Computed values

In3NSb2 (P3m1) | r2SCAN meta-GGA | density of states within about 0.2 eV of the Fermi level 0.204 states/eV per atom
Sr2PdAu3Ge4 (C222) | LAK | theoretical band gap 0.0 eV